Compound; Symmetry; measured; Method; Remark; Heat of formation [eV/atom]
CoRu5Nb3Ta; Cm, #8; -; DFT-HSE06; doubtful: it includes the strain energy of another functional's geometry; -0.33
Al4La3; Immm, #71; -; DFT-r2SCAN; -; -0.46
V2Mo2Al3; R-3m; -; DFT-PBEsol; -; -0.19
ordered Hf0.5Ti1.5Ru; Amm2, #38; -; MS0; doubtful: it includes the strain energy of another functional's geometry; -0.55
ScSi; Pnma, #62; -; DFT-r2SCAN; -; -0.87
CaIrO3-type MgGeO3; -; MgGeO3 (phase not stated): formation enthalpy = -1208.3 kJ/mol (298 K); DFT-r2SCAN; -; -2.26
Pt2ScSi; Cmcm, #63; -; MS1; -; -1.19
CrNb; Pm-3m, #221; -; DFT-PBEsol; -; 0.05
Al2NP; R3m, #160; -; DFT (LDA); doubtful: it includes the strain energy of another functional's geometry; -0.79
Rh2AgSi; P4/mmm; -; DFT-r2SCAN; -; -0.48
ScY3Ge8; C222, #21; -; r²SCAN+SOC; doubtful: it includes the strain energy of another functional's geometry; -0.51
ZnCd4S4Se; P1; -; BEEF-vdW; doubtful: it includes the strain energy of another functional's geometry; -0.69
Pd2Ti4Si3Ge; Amm2, #38; -; DFT-PBEsol; -; -0.82
AlGa3BAs5; Imm2, #44; -; MACE-MPA-0+D3(BJ) (machine-learned potential); -; -0.17
HfTeSe4; P2/m, #10; -; PET-OMAD-S+D3(BJ) (machine-learned potential); -; -0.63
In3AlGa2Sb6; P31m; -; DFT (LDA); -; -0.11